HSE06+D3(BJ) predicts that CdI2-type zirconium ditelluride (+1% uniaxial strain parallel to [11-20]) has a frequency of the lowest Γ-point optical mode (negative values denote imaginary frequencies) of 108.8 cm^-1. BEEF-vdW predicts that rhombohedral lanthanum ferrite (+1.2% equibiaxial strain in (0001)) has a magnetic moment per atom of 0.75 Bohr magnetons per atom. As measured, unstrained LaFeO3 (orthorhombic perovskite, Pnma) has a saturation moment per atom of 0.0088 μB (single crystal, in a saturating field, weak ferromagnetic moment of canted antiferromagnet, bulk).